At the WC level, Pd2InAl (P4/mmm) shows a density of states within about 0.2 eV of the Fermi energy of 0.337 states/eV per atom.
At the HSE06 hybrid DFT level, tetragonal CoMnSrP2 (I-4m2, tetragonal) (cell parameters taken from SrMnIrP2) shows a density of states within about 0.2 eV of the Fermi energy of 0.361 states/eV per atom.
At the r2SCAN meta-GGA level, tetragonal Sn2FeMnLa (I-4m2, tetragonal) (remark: not the ground state) shows a density of states within about 0.2 eV of the Fermi energy of 0.554 states/eV per atom, a near-E_F spin polarization of -48.99 % and a maximum local spin moment of 3.992 Bohr magnetons.
At the r2SCAN meta-GGA level, orthorhombic lanthanum nickel carbide (Amm2, orthorhombic) shows a density of states within about 0.2 eV of the Fermi energy of 0.481 states/eV per atom, a Fermi-surface average of v_F of 3.056 10⁵ m/s, a Voigt–Reuss–Hill shear modulus of 82.51 GPa, an isotropic Young's modulus in the Voigt–Reuss–Hill (VRH) scheme of 207.0 GPa, a Voigt-Reuss-Hill Poisson ratio ν_VRH of 0.254 and a longitudinal acoustic velocity (polycrystalline average) of 6.151 km s⁻¹.
According to r2SCAN-L, hexagonal GaInHf4N2 (P-6m2, hexagonal) has a density of states within about 0.2 eV of the Fermi energy of 0.300 states/eV per atom.
At the HSE06 hybrid DFT level, D03 trimanganese silicide shows a density of states within about 0.2 eV of the Fermi energy of 0.296 states/eV per atom, a near-E_F spin polarization of -100 % and a maximum local spin moment of 1.335 Bohr magnetons. In the lab, it shows an ordered moment of 1.72 μB (DO3, for Mn, B site).
At the WC level, Cu2Si (Fm-3m) (on the lattice of Cu2Ge) shows a density of states within about 0.2 eV of the Fermi energy of 0.394 states/eV per atom and a Fermi-surface average of v_F of 10.23 10⁵ m/s.
According to rev-vdW-DF2, tetragonal VTa2C2Si (I4mm, tetragonal) has a density of states within about 0.2 eV of the Fermi energy of 0.378 states/eV per atom.